Simulation summary

formula & space group & method & Voigt–Reuss–Hill shear modulus [GPa] & Hill-averaged Young's modulus [GPa] & single-crystal elastic constant C11 [GPa] & single-crystal elastic constant C12 [GPa] & single-crystal elastic constant C13 [GPa] & single-crystal elastic constant C33 [GPa] \\
\hline
Hf3ON & R3m & MACE-MPA-0 (machine-learned potential) & 86.65 & 221.7 & 304.7 & 125.8 & 101.4 & 250.0 \\